Calculated properties

At the PBE0-D4//rev-vdW-DF2 level, solid Ir(C6H8)(C5H4Me) (C6H8 has SMILES C1=CCCC=C1) (molecular crystal, sp. gr. P21/c, Z(primitive) = 4) (remark: the same calculation in rev-vdW-DF2 missed its lab check on differences between like compounds; melting and decomposition are ignored; this method overstates metal-organics' vapor pressures, on average over tenfold) shows a log₁₀[p_vap(25 °C)/Pa] of 1.0, a log₁₀[p_vap(75 °C)/Pa] of 3.2, a log₁₀[p_vap(125 °C)/Pa] of 4.9 and an equilibrium sublimation temperature at p = 1 Torr of 322 K.